Calculated properties

We ran HSE06 on a scandium–sulfur defect pair (Sc_Al–S_N) in AlN (aluminum nitride) (charge 0, spin 1/2, about Cs symmetry, nucleus: Al with 4 N at 1.84 to 1.91 Å, 3.1 Å from the atom with the most spin, mean of 2 alike) (remark: the sign means little, as η is near 1) and found that its ²⁷Al nuclear quadrupole coupling constant (NQCC) is -3.90 MHz and its nuclear quadrupole coupling asymmetry η is 0.97.